PBEsol ΔSCF on r²SCAN geometries gives the hafnium vacancy paired with hydrogen at an interstitial site in tetragonal HfSiO4 [I41/amd] (charge -1, atom: O with 1 O at 1.49 Å, 1 Si at 1.71 Å and 1 Hf at 2.36 Å, 2.3 Å from the defect) (remark: such values missed their lab check; less sure, as charge may have moved towards the hole) a core-level O 1s binding-energy shift (relative to the perfect crystal) of 1.88 eV. r²SCAN+rVV10 gives La/Ta co-substituted Pca2₁ Hf0.5Zr0.5O2 (La on 6.25% of cation sites, Ta on 6.25% of cation sites) (film constrained in plane to the (001) net of the polar phase, biaxially strained by +2%, own lowest-energy orientation, alloy modeled by one Hf14Zr14La2Ta2O64 SQS) (remark: not checked against measurements) a shortest edge of the pseudocubic cell of 5.019 Å, a middle edge of the pseudocubic cell of 5.180 Å and a longest edge of the pseudocubic cell of 5.378 Å. BEEF-vdW on rev-vdW-DF2 geometries predicts that an ordered monolayer of the alkyne C6H10 (R-C≡CH → RCC* + ½ H2, R = butyl) on bare Pt(111) (remark: not checked against measurements; a small difference, which magnifies errors; at one density or more, includes a rearrangement of the surface) has a reaction energy per added molecule (on going from 3.75 to 4.28 per nm², negative if favourable) of -1.3 eV and a reaction energy per added molecule (on going from 4.28 to 5.00 per nm², negative if favourable) of 0.1 eV. HSE06 on r²SCAN geometries predicts that an O atom (bonded to 1 Ga and 2 Zn; 2.98 Å from the defect) at interstitial H (charge -1; as a hydroxyl; nearest metals Ga at 2.2 Å, Ga at 2.5 Å, Zn at 2.6 Å, Zn at 2.6 Å and Zn at 2.9 Å) in amorphous Ga-Zn oxide (Ga:Zn = 1:5) (remark: such values missed their lab check; a learned potential made the glass; it may ionize in a larger cell; metals trap two of the electrons, and in HSE06 such forms are almost never as stable as charge +1) has a quadrupole coupling C_Q of ¹⁷O of 5.53 MHz. GGA-PBEsol predicts that a 4-atom In cluster on TiN(111), with a full layer of F in the places of the next N (lowest form found, unreacted with the surface) (remark: the same calculation in r2SCAN+rVV10 missed its lab check; an idealized termination) has a binding energy per atom against isolated adatoms (positive if bound) of 0.52 eV, a binding energy per atom against free atoms (positive if bound) of 1.44 eV and an energy to split into adsorbed clusters of 2 and 2 atoms of 1.80 eV. r²SCAN+rVV10//rev-vdW-DF2 predicts that adsorbed SiH3Cl on the Ni-terminated δ-phase Ni2Si(100) slab (lattice parameters b < a < c) with a preadsorbed CO coverage of 5.7 nm⁻² (cell cross-section 1.05 nm^2) (remark: the same calculation in rev-vdW-DF2 missed its lab check on clean surfaces; the layer rearranges into a higher form than its reference, and a lower one may exist; it may split as it lands) has an adsorption energy (negative if bound) of -1.65 eV and a change in adsorption energy from the clean surface (positive if weaker) of 0.47 eV. ωB97M-V/SMD//B3LYP-D4 with no outer waters predicts that aqueous [Zr(C4H4O5)(OH)2(H2O)2] (distorted pentagonal bipyramidal, singlet, ligand bound by 1 alcohol OH and 2 carboxyl O, protonated at coordinated alcohol O; ligand, in any protonation state: L-malate) has an intrinsic atomic orbital charge on Zr of 1.73 e, an intrinsic atomic orbital charge on the L-malate ligand of -1.19 e, a mean intrinsic atomic orbital charge per hydroxide ligand of -0.45 e, a mean intrinsic atomic orbital charge per water ligand of 0.19 e and an intrinsic atomic orbital charge on the most positive H of 0.440 e. r²SCAN predicts that interstitial O near the a-HfO2/a-InGaZn4O7 interface (distance to interface 2 = 4.0 Å, in a-InGaZn4O7, CN(O) = 1 at q = +2, CN(Zn) = 4 at q = -2) (remark: one site in one model; the same calculation in HSE06 missed its lab check) has an effective correlation energy U (charge -1) of -0.17 eV. HSE06-D3(BJ)//r²SCAN+rVV10 with a CCSD(T) cluster correction predicts that the etch step (*O)Si(OH)3 + H2O(g) + NH3(g) → *OH + NH3(g) + Si(OH)4(g) (H2O breaking the last Si-O back bond, with NH3 as the proton's relay; once the site has reacted with 2 H2O) on amorphous SiO2 with a surface OH concentration of 4.1 × 10¹⁴ cm⁻² (surface Si with pre-reaction bonds to O of 1.60, 1.61, 1.63 and 1.64 Å, of which the 1.63 Å one breaks, lateral cell area 1.45 nm²) (remark: not checked against measurements; one patch of a glass that a learned potential made; one site of one small amorphous model; the reference surface relaxed to a lower form; the surface is metastable, as it has a lower form) has a co-adsorption energy of both molecules before reaction (negative if bound) of -1.34 eV, a reaction energy (from the separated reactants to the separated products) of 0.95 eV, a reaction energy (from the separated reactants to the adsorbed products, before desorption) of -1.04 eV and a desorption energy of both gaseous products of 1.99 eV. PW6B95-D3(BJ)//ωB97X-D3(BJ) predicts that gas-phase ligand exchange between SiH(CH3)2(N(CH3)2) and AlH3 to give SiH2(CH3)(N(CH3)2) and AlH2(CH3) (remark: not checked against measurements) has a reaction enthalpy at 298 K of 1.1 kJ/mol. RPBE predicts that Sn diffusion in bulk hcp Ru (remark: the same calculation in r2SCAN missed its lab check) has an energy of the substitutional Sn above the most stable state of Sn there of 0.00 eV and an energy of the pair of substitutional Sn and a vacancy on Ru sites above the most stable state of Sn there of 2.10 eV. r²SCAN-D4//ωB97X-D3(BJ) gives the gas-phase protolysis Ga(CH3)I2 + HI → GaI3 + CH4 (remark: the same calculation in ωB97M-V missed its lab check on activation energies) an activation enthalpy at 298 K (from separated reactants, singlet path) of 33.2 kJ/mol.